DFT results

r2SCAN molecular dynamics gives the recoil ejection of Ga(OH) from the surface of GaN(0001) with 0.75 ML OH and 0.25 ML H2O on top Ga sites (kick along the outward normal to the group Ga(OH) as a whole, which has 3 Ga-N bonds to the surface and whose Ga lies 2.34 Å below the highest atom, 1.05 nm² cell at 0 K, one trajectory after a recoil of 11.01 eV) a magnetic moment enclosed by the atom-centred spheres of the Ga(OH) at a simulation time of 151.3 fs of 0.00 μ_B and a magnetic moment enclosed by the atom-centred spheres of the Ga(OH) at a simulation time of 193.3 fs of 0.00 μ_B.